| Compound | Case | Theory | Remark | Core-level In 3d binding-energy shift (relative to its element's mean in the defect-free film, mean over 6 sites where that is In) [eV] | Core-level In 3d binding-energy shift (relative to its element's mean in the defect-free film, lowest of 6 sites where that is In) [eV] | Core-level In 3d binding-energy shift (relative to its element's mean in the defect-free film, highest of 6 sites where that is In) [eV] |
|---|---|---|---|---|---|---|
| amorphous InGaZnO4 of low density (5.53 g/cm³) | nearest metal to an H on metal at an O vacancy holding one H (charge +1) | LAK ΔSCF on r²SCAN geometries | not checked against measurements; a learned potential made the glass; without the cell's charged background, about 0.2 eV higher per unit of positive charge; some sites aren't minima in HSE06; some sites include a lasting rearrangement of the glass | 0.24 | -0.12 | 0.56 |